First-principles data

Calculations on HCl-induced splitting of GeH2(SiH3)-OH (SiGe model cluster) at its Ge–O bond under aqueous conditions (3 additional explicit water molecules, 1 M preassociated etchant, associative pathway) with ωB97M-V/C-PCM//B3LYP-D4 (remark: this method missed its lab check; no saddle was found, so a constrained structure stands in for it; in ωB97M-V/SMD it lies below a neighboring minimum, so is no barrier from that side) yield a Gibbs energy of the second transition state relative to the separated reactants (Ge-O breaks, 25 °C) of -8.3 kJ/mol.
With ωB97M-V with measured sublimation enthalpies and rev-vdW-DF2's formation energy of the solid, we obtain for the reaction 13 Al(CH3CH(CH2)CH3)3(g) + 3 TiF4(g) → Ti3Al(s) + 12 Al(CH3CH(CH2)CH3)2F(g) + 15/2 CH3CH(CH3)CH3(g) + 15/2 CH3C(CH2)CH3(g) (remark: this method missed its lab check) a reaction enthalpy at 298 K of -2.91 eV.
Calculations on the ligand transfer F* + Si(CH3)4 → CH3* + SiF(CH3)3, which hands CH3 to a top Al atom (originally bonded to 4 F and 2 O) on amorphous AlOF (lateral cell area of 1.39 nm²) with RPBE//r2SCAN+rVV10 (remark: r2SCAN+rVV10 missed its lab check on barriers; one site of one small amorphous model; the starting site has a lower form) yield an activation barrier (from the adsorbed state) of 2.30 eV, a transition-state energy (relative to the separated reactants) of 2.64 eV, a reverse barrier (from the adsorbed products) of 0.75 eV and an overall barrier (largest rise from any state to a later one, desorption included) of 2.64 eV.
Calculations on a substrate-free ZrO2 film 8 cation layers thick, cut parallel to the (110) plane of the monoclinic P21/c crystal (1 O_ads (peroxide)/39 Å² on each face) with r2SCAN+rVV10 (remark: the same calculation in HSE06 missed its lab check; the k-mesh can miss a band edge) yield an ionisation energy (from the bulk band edge, mean of both faces) of 6.57 eV.
With GGA-PBEsol, we obtain for a single Ru adatom on one layer of pseudomorphic Ag on Pt(111) (remark: the added element's arrangement is assumed) a distance to the nearest Ag atom (at its lowest site) of 2.61 Å, a height above the clean surface's outermost atom (at its lowest site) of 1.98 Å, a Bader charge (at its lowest site) of 0.18 e, a magnitude of its Hirshfeld spin moment (at its lowest site) of 2.61 μB and an energy in the hcp hollow less that in the fcc hollow of 0.045 eV.
Calculations on gaseous Ir(allyl)2 (name: bis(allyl)iridium) with ωB97M-V//ωB97X-D3(BJ) yield a Ir 5d share of the extra electron's orbital in the relaxed anion of 88 %, a C 2p share of the extra electron's orbital in the relaxed anion of 8 % and a root-mean-square radius of the extra electron's orbital in the relaxed anion of 1.3 Å.
With rev-vdW-DF2, we obtain for R-stacked bilayer BN switching from Ab Bc to Ab Ca stacking by interlayer sliding (out-of-plane pressure of 0.5 GPa, stacking labeled bottom to top, anions in uppercase) (remark: not checked against measurements; sensitive to the choice of valence shells) a sliding barrier of 4.83 meV per unit cell, a sliding barrier per area of 0.886 meV/Å² and a peak interlayer shear stress of 304 MPa.
With PBE0-D3(BJ)//ωB97X-D3(BJ), we obtain for the gas-phase electron-impact dissociative ionization e + SiHF2I → SiHF2⁺ + I + 2e (remark: not checked against measurements) a thermochemical threshold energy at 0 K of 11.82 eV.
With ωB97M-V//ωB97X-D3(BJ), we obtain for the gas-phase dissociation Fe(CO)4(NH3)⁺ → Fe(CO)4⁺ + NH3 (remark: not checked against measurements; far from the other functionals; the double hybrid and the other functionals disagree; a ground state's spin is unsure) a dissociation energy at 0 K of 1.43 eV.
Calculations on the silicon nitride wet-etch step in which aqueous H3O⁺ breaks the Si-N bond of the model cluster Si(OH)2F-NHSiH3 by acid hydrolysis (1 M etchant, 3 more waters treated explicitly, associative channel) with PBE0-D3(BJ)/SMD//B3LYP-D4 (remark: this method missed its lab check; ωB97M-V's Si-N barriers are far below those from measured etch rates) yield a Gibbs energy barrier at 25 °C (largest rise from the reactants or any minimum reached first) of 51.1 kJ/mol and a log10 of the Eyring rate per bond in s⁻¹ (25 °C, 1 mol/L of etchant) of 3.8.
With r2SCAN+rVV10//rev-vdW-DF2, we obtain for CH3CH2CH2CH3 adsorbed on Si-terminated NbSi2(10-12) (remark: the same calculation in rev-vdW-DF2 missed its lab check) an adsorption energy (negative if bound) of -0.40 eV and a formation energy (against CH4(g) and H2(g)) of 1.81 eV.
With PBEsol on r2SCAN geometries, we obtain for amorphous Ti42C17N41 with one Ti atom replaced by Be (site-averaged) (remark: not checked against measurements; a learned potential made the glass; some hops differ from the host atom's; sites were chosen for an easy hop of the host's atom) a binding energy to a neighbouring Ti vacancy (positive if they attract) of 0.18 eV and an activation energy of the vacancy hop relative to Ti's own (barrier difference less binding) of -0.55 eV.